Compound, System, Theory, Remark, ¹⁷O quadrupolar coupling constant C_Q [MHz], EFG asymmetry parameter η
melt-quenched amorphous InGaZnO4 (quench rate 270 K/ps), "O atom (bonded to 1 In and 3 Zn; 3.06 Å from the defect) at interstitial H (charge -1; as a hydroxyl; nearest metals Zn at 2.1 Å, Ga at 2.3 Å, Ga at 2.5 Å, In at 2.9 Å and In at 3.2 Å)", r2SCAN, "such values missed their lab check; a learned potential made the glass; metals trap two of the electrons, and in HSE06 such forms are almost never as stable as charge +1; includes a lasting rearrangement of the glass", 2.14, 0.48